crystal, space group, system, functional, remark, result
amorphous InGaZnO4, -, "Zn atom (neighbours O at 1.88, 1.99 and 2.05 Å; H at 1.66 Å; nearest metal In at 3.01 Å; 1.66 Å from the defect) at an O vacancy holding one H (charge +1; as H on metal; the missing O was bonded to 3 In and 1 Zn; nearest metals Zn at 1.8 Å, In at 2.1 Å, In at 2.4 Å, In at 2.5 Å and Ga at 3.6 Å)", DFT-r2SCAN, such values missed their lab check; a learned potential made the glass, nuclear quadrupole coupling constant C_Q of ⁶⁷Zn -20.6 MHz; EFG asymmetry parameter η 0.76
Ca3Hf2O7 member of the Ruddlesden-Popper homologous series, -, "(001) film at -2% biaxial strain, space group Cmc21, the ideal Ruddlesden-Popper cell's axes a ≤ b, single domain at 0 K and fixed strain", r2SCAN+rVV10 with PBEsol's Born charges and ε∞, not checked against measurements, minimum principal static relative permittivity 20.5; intermediate principal value of the static permittivity tensor 21.3; max. principal static k-value 22.2
reaction of the Cl⁻ anion with Ga(OH)2(H2O)–NHGa(OH)2(H2O) (model compound for GaN) that cleaves the Ga–N linkage in water, -, "extra explicit waters: 3, etchant: 1 M, path: new group binds to the metal first", r2SCAN-D4/SMD//B3LYP-D4, "this method missed its lab check; the metal has fewer neighbors than in many solids, so may react far more easily than its film; the metal may hold too few waters; ωB97M-V's barriers on metals are below measured ones; forms with a further bridge, which can be much lower, were left out", "effective activation Gibbs energy at 25 °C (maximum rise above the lowest preceding minimum, reactants included) 52.7 kJ/mol; log10 of the reaction rate per bond in 1/s from the Eyring equation at 25 °C with 1 M etchant 3.6"
HfO2 with the monoclinic P21/c structure and dual cation substitution by Sc (3.12%) and Nb (3.12%), -, "0 GPa, Hf30ScNbO64 quasirandom supercell, single configuration", DFT (LDA), not checked against measurements, orientationally averaged ε_∞ 5.05
adlayer of dmbd on Ru(10-15), -, "1.35 nm² cell, dmbd: 2,3-dimethylbutadiene", optB88-vdW//rev-vdW-DF2, "not checked against measurements; a forced packing, past saturation", average adsorption energy per adsorbate at a coverage of 3.7 nm⁻² (negative if bound) -1.35 eV
Si-N bond scission by aqueous HF in Si(NH2)2F-NH2 (a model cluster for Si3N4), -, "extra explicit waters: 3, etchant: 1 M, mechanism: associative", DLPNO-CCSD(T)/CBS//B3LYP-D4 plus ωB97M-V/SMD solvation, this method missed its lab check; ωB97M-V's Si-N barriers are far below those from measured etch rates, "effective activation Gibbs energy at 25 °C (maximum rise above the lowest preceding minimum, reactants included) 25.4 kJ/mol; log10 of the reaction rate per bond in 1/s from the Eyring equation at 25 °C with 1 M etchant 8.3"
germanium, Fd-3m, "Hf substituting for Ge at the (111) coherent twin boundary, charge q = 0, vs. the same site in the bulk crystal", PBEsol on rescaled r2SCAN geometries (VASP), not checked against measurements, "E_seg (hexagonal stacking, 1.2 Å from the fault midplane) -0.153 eV; site energy ΔE in a cubic (ABC) stacking environment, 2.1 Å from the central plane of the planar defect -0.084 eV"
H_i in amorphous In2O3, -, "charge +1, hydroxyl O bonded to In at 2.16, 2.33 and 2.34 Å, next O at 2.33 Å from H", DFT-r2SCAN, a learned potential made the glass; this method's wavenumbers just missed their lab check, harmonic O-H stretching frequency 3717 cm⁻¹; d(O–H) 0.967 angstrom; Q_B(H) 0.58 e
zinc selenide (110) surface, F-43m, "slab thickness 18.0 Å, 1×1 surface unit cell, geometry optimized, interplanar distance at the cut 2.00 Å, mixed Zn/Se termination on both faces, uppermost Se atom", DFT-r2SCAN, -, z − z_bulk (z along the outward surface normal) 0.16 angstrom; magnitude of the lateral shift from the unrelaxed bulk position 0.10 angstrom; net Bader charge -0.75 e; minimum Se-Zn distance 2.383 angstrom
zinc-blende AlP, F-43m, interstitial Co, DD-RSH-CAM, a lower state may be missing; this method missed its lab check on levels, zero-phonon line (ZPL) for electron capture at q = +2 1.56 eV; reorganization energy for electron capture by the q = +2 defect 0.48 eV; peak photon energy emitted if electron capture by the +2 charge state is radiative 1.07 eV; full width at half maximum of the emission band at 300 K for electron capture at charge +2 0.39 eV
wurtzite AlN with Ca on 12.5% of the cation sites and Ge on 12.5% of the cation sites, -, "stress-free, one quasi-random Al36Ca6Ge6N48 cell, uniform polarization reversal through the layered hexagonal structure", DFT (LDA), not checked against measurements, "transition-state energy for polarization switching, relative to the initial polar state 224.9 meV per formula unit; reaction energy of polarization switching, E_final − E_initial, without dopant rearrangement -7.6 meV per formula unit; P_s = ΔP/2 along the c axis 129.4 μC cm⁻²"
the aqueous cleavage of the As-O bond of As(OH)2-OAs(OH)2 (a cluster model of the native oxide of a III-V compound of As) by water, -, "3 further explicit waters, in pure water, associative path", PBE0-D3(BJ)/SMD//B3LYP-D4, "this method missed its lab check; no saddle was found, so a constrained structure stands in for it; in ωB97M-V/SMD it lies below a neighboring minimum, so is no barrier from that side", ΔG‡(TS2) with respect to the separated reactants for As–O bond scission at 25 °C 78.4 kJ/mol